Calculated properties

compound	symmetry	case	method	E_vac − E_F [eV]
NbRu5Al4	P4/mmm	(110) surface, 6.4 Å film	HSE06	4.7
Sn2AuPd8	No. 71	(001) face, 17.9 Å thin film	r²SCAN	4.8
Sn4AuSb2	No. 12	(110) face, 7.9 Å thin film	vdW-DF	4.4
Nb2Pt3	Immm	(001) surface, 21.2 Å film	r²SCAN	5.2